Compound & Space group & Case & Functional & Result \\
\hline
(10$\bar{1}$0)-oriented rhombohedral YSc$_2$Pd$_4$In surface & R$\bar{3}$m & d$_{slab}$ = 6.7 Å & r2SCAN+D3(BJ) & calculated band gap 0.0 eV \\
(010)-oriented orthorhombic Ag$_2$SiTe$_3$ surface & Cmc2$_1$ & d$_{slab}$ = 7.6 Å & HSE12s & ionization potential 5.7 eV \\